{"formula": "Fr2AsCl5", "sg": "I4mm", "case": "neutral Cl vacancy (site 1 of 2), 32-atom cell", "xc": "r2SCAN", "total spin magnetic moment of the cell [μB]": 1, "maximum local spin moment [μB]": 0.481}
{"formula": "Cs3H2F", "sg": "P-3m1, #164", "case": "neutral lithium interstitial, 24-site supercell", "xc": "PBEsol", "remark": "doubtful", "total spin magnetic moment of the cell [μB]": 0.333, "maximum local spin moment [μB]": 0.009}
{"formula": "cubic SrTiO3", "sg": "Pm-3m", "case": "Mn substituting for Ti, 1 in 8", "xc": "MGGAC", "total spin magnetic moment of the cell [μB]": 3.001, "maximum local spin moment [μB]": 2.745}
{"formula": "SiC2N4", "sg": "Pn-3m, #224", "case": "beryllium dopant on a carbon site, 1 in every 16 substituted", "xc": "PBEsol", "total spin magnetic moment of the cell [μB]": 2, "maximum local spin moment [μB]": 0.477}
{"formula": "In2Al4N3P3", "sg": "P3m1", "case": "neutral Al vacancy (site 3 of 4), 48-atom cell", "xc": "PBEsol", "remark": "doubtful", "total spin magnetic moment of the cell [μB]": 0.392, "maximum local spin moment [μB]": 0.038}
{"formula": "TiSi3C4", "sg": "P3m1, #156", "case": "tantalum dopant on a titanium site (site 2 of 2), 25% Ta-doped", "xc": "HSE06", "remark": "doubtful", "total spin magnetic moment of the cell [μB]": 0.250, "maximum local spin moment [μB]": 0.042}
{"formula": "MgGaAlO4", "sg": "Cm, #8", "case": "lead dopant on an aluminum site (6-fold site), 1 in every 8 substituted", "xc": "PBEsol", "total spin magnetic moment of the cell [μB]": 0.926, "maximum local spin moment [μB]": 0.163}
{"formula": "Ta2O5", "sg": "Pmmn, #59", "case": "manganese dopant on a tantalum site, 12.5% Mn-doped", "xc": "PBEsol", "total spin magnetic moment of the cell [μB]": 2, "maximum local spin moment [μB]": 1.576}
{"formula": "Ba2Sr7", "sg": "P-31m", "case": "neutral H interstitial, 27-atom cell", "xc": "PBEsol", "remark": "doubtful", "total spin magnetic moment of the cell [μB]": 2.931}
{"formula": "Li2BaTiO4", "sg": "I-42m, #121", "case": "neutral titanium vacancy, 32-site supercell", "xc": "mTASK", "total spin magnetic moment of the cell [μB]": 4, "maximum local spin moment [μB]": 0.725}
{"formula": "HfAsO4F", "sg": "C2/m, #12", "case": "neutral native arsenic interstitial, 28-site supercell", "xc": "r²SCAN+D3(BJ)", "total spin magnetic moment of the cell [μB]": 1, "maximum local spin moment [μB]": 0.198}
{"formula": "PbCdI4", "sg": "C2/m, #12", "case": "indium dopant on a cadmium site, 1 in every 6 substituted", "xc": "rVV10", "remark": "doubtful", "total spin magnetic moment of the cell [μB]": 0.498, "maximum local spin moment [μB]": 0.146}
{"formula": "Rb2CdCl2Br2", "sg": "I4/mmm", "case": "Te substituting for Br, 1 in 10", "xc": "r2SCAN", "total spin magnetic moment of the cell [μB]": 1, "maximum local spin moment [μB]": 0.549}
{"formula": "Sr2Fe2OS2F2", "sg": "I4/mmm", "case": "neutral S vacancy, 36-atom cell", "xc": "PBEsol", "remark": "doubtful", "total spin magnetic moment of the cell [μB]": 25.97}
{"formula": "stannite Cu2HgGeS4", "sg": "I-42m, #121", "case": "selenium dopant on a copper site, 1 in every 8 substituted", "xc": "PBEsol", "remark": "doubtful", "total spin magnetic moment of the cell [μB]": 0.333, "maximum local spin moment [μB]": 0.071}
{"formula": "Cs2Zn3S4", "sg": "Ibam, #72", "case": "gallium dopant on a zinc site (site 2 of 2), 1 in every 12 substituted", "xc": "r2SCAN", "total spin magnetic moment of the cell [μB]": 1, "maximum local spin moment [μB]": 0.258}
{"formula": "ordered Hf0.5Ti0.5S1.25Se0.75", "sg": "P3m1, #156", "case": "vanadium dopant on a hafnium site (site 1 of 2), 1 in every 8 substituted", "xc": "r²SCAN+D3(BJ)", "remark": "doubtful: the moment doesn't fit the electron count, so bands are partly filled on this k-mesh", "total spin magnetic moment of the cell [μB]": 1.198, "maximum local spin moment [μB]": 1.406}
{"formula": "alpha-CuP2O4H4", "case": "neutral native hydrogen interstitial, 44-site supercell", "xc": "r²SCAN+D4", "total spin magnetic moment of the cell [μB]": 3, "maximum local spin moment [μB]": 0.704}
{"formula": "palmierite-type Ba3V2O8", "case": "arsenic dopant on an oxygen site (5-fold site), 1 in every 16 substituted", "xc": "PBEsol", "total spin magnetic moment of the cell [μB]": 0.998, "maximum local spin moment [μB]": 0.354}
{"formula": "CsYIn2Cl6", "sg": "R3, #146", "case": "neutral antisite yttrium on the indium sublattice (site 2 of 2), 30-site supercell", "xc": "BLYP", "total spin magnetic moment of the cell [μB]": 1.903, "maximum local spin moment [μB]": 0.632}
{"formula": "γ-Li3PS4", "case": "iodine dopant on a sulfur site (site 2 of 3), 1 in every 16 substituted", "xc": "LDA", "total spin magnetic moment of the cell [μB]": 0.998, "maximum local spin moment [μB]": 0.227}
{"formula": "Ag2FeSiS4", "sg": "Pc, #7", "case": "indium dopant on a silicon site, 1 in every 4 substituted", "xc": "LDA", "total spin magnetic moment of the cell [μB]": 17, "maximum local spin moment [μB]": 3.294}
{"formula": "ordered AlP0.125As0.375Sb0.5", "sg": "Pm, #6", "case": "neutral antimony vacancy (site 4 of 4), 32-site supercell", "xc": "r²SCAN+D4", "remark": "doubtful", "total spin magnetic moment of the cell [μB]": 0.333, "maximum local spin moment [μB]": 0.044}
{"formula": "Cd5HgS2Te4", "sg": "P3m1, #156", "case": "bismuth dopant on a tellurium site (site 4 of 4), 1 in every 12 substituted", "xc": "r2SCAN", "remark": "doubtful: the moment doesn't fit the electron count, so bands are partly filled on this k-mesh", "total spin magnetic moment of the cell [μB]": 0.556, "maximum local spin moment [μB]": 0.130}
{"formula": "InP", "case": "cobalt dopant on an indium site, 1 in every 16 substituted", "xc": "PBEsol", "remark": "doubtful", "total spin magnetic moment of the cell [μB]": 2}
{"formula": "ZnSnF6", "sg": "R-3, #148", "case": "gallium dopant on a tin site, 1 in every 4 substituted", "xc": "BEEF-vdW", "total spin magnetic moment of the cell [μB]": 1, "maximum local spin moment [μB]": 0.111}
{"formula": "Sr3GeO5", "sg": "P-43m", "case": "Al substituting for Ge, 1 in 4", "xc": "PBEsol", "total spin magnetic moment of the cell [μB]": 1, "maximum local spin moment [μB]": 0.228}
{"formula": "ordered BeSn0.5Si0.5P2", "sg": "I-4, #82", "case": "gold dopant on a beryllium site (site 1 of 2), 1 in every 10 substituted", "xc": "PBEsol", "remark": "doubtful: the moment doesn't fit the electron count, so bands are partly filled on this k-mesh", "total spin magnetic moment of the cell [μB]": 0.707, "maximum local spin moment [μB]": 0.082}
{"formula": "Ni2Mn3O8", "sg": "C2/m, #12", "case": "copper dopant on a nickel site, 1 in every 8 substituted", "xc": "r2SCAN", "total spin magnetic moment of the cell [μB]": 21, "maximum local spin moment [μB]": 2.609}
{"formula": "ordered ZnS0.5Se0.375Te0.125", "sg": "Pmm2, #25", "case": "neutral zinc vacancy (site 4 of 5), 32-site supercell", "xc": "r²SCAN+rVV10", "remark": "doubtful: the moment doesn't fit the electron count, so bands are partly filled on this k-mesh", "total spin magnetic moment of the cell [μB]": 1.426, "maximum local spin moment [μB]": 0.301}
{"formula": "ordered CsNa1.5Li0.5As", "sg": "Pm, #6", "case": "lead dopant on a sodium site (next to 3 As, 1 Li and 2 Na), 1 in every 12 substituted", "xc": "r2SCAN", "remark": "doubtful: the moment doesn't fit the electron count, so bands are partly filled on this k-mesh", "total spin magnetic moment of the cell [μB]": 0.750, "maximum local spin moment [μB]": 0.145}
{"formula": "Ca3SnF2", "sg": "Cmcm, #63", "case": "neutral fluorine vacancy, 24-site supercell", "xc": "r²SCAN+D3(BJ)", "total spin magnetic moment of the cell [μB]": 1, "maximum local spin moment [μB]": 0.042}